Simulation summary

crystal & symmetry & system & theory & remark & energy of defect formation with the Fermi level at the gap centre [eV] \\
\hline
2H-molybdenum(IV) selenide & - & Ta-on-Mo substitution, in the growth regime where the defect forms most readily & r2SCAN+rVV10 with HSE06 band edges & - & -0.32 \\
CuCdGaS3 & #8 & H interstitial, in the growth regime where the defect forms most readily & r2SCAN with HSE06 band edges & - & 1.55 \\
CsNiCl3-type cesium cadmium tribromide & - & Cd-on-Cs antisite, in the growth regime where the defect forms most readily & r2SCAN+rVV10 with HSE06 band edges & - & 1.39 \\
AlF3 & Cmcm & interstitial Cu, in the growth that favours it most & r2SCAN with HSE06 band edges & - & 2.09 \\
Sr2SiS4 & #11 & Si-site vacancy, in the growth regime where the defect forms most readily & r2SCAN with HSE06 band edges & further charges may be stable; By its imaginary polar vibration the perfect crystal would distort at 0 K, and these numbers are for the undistorted form & 0.89 \\
C6H3N2SBr & #2 & O-on-N substitution, 2i, frac. coords. 0.31 0.73 0.94, atomic μ fixed by the host's decomposition phases & r2SCAN+rVV10 with HSE06 band edges & further charges may be stable & 1.32 \\
calcium ferrite-type strontium indium oxide & - & Sn-on-In substitution, growth environment most conducive to this defect, lattice site 4c (0.08, 0.25, 0.89) & r2SCAN with HSE06 band edges & further charges may be stable & -1.23 \\
MgCdTeSe & R3m & F on Se's site, in the growth that favours it most & r2SCAN+rVV10 with HSE06 band edges & - & 1.80 \\
aktashite (Cu6Hg3As4S12) & - & La-on-Hg substitution, in the growth regime where the defect forms most readily & r2SCAN with HSE06 band edges & - & 1.74 \\
PtTeSe4 & #12 & Pt-on-Te antisite, in the growth regime where the defect forms most readily & r2SCAN+rVV10 with HSE06 band edges & - & -0.09 \\
La2O2(O2) & #12 & O-site vacancy, 4i, frac. coords. 0.15 0 0.86, atomic μ fixed by the host's decomposition phases & r2SCAN with HSE06 band edges & further charges may be stable & -0.57 \\
zincblende aluminium nitride & - & Be-on-Al substitution, in the growth regime where the defect forms most readily & r2SCAN with HSE06 band edges & further charges may be stable & 1.74 \\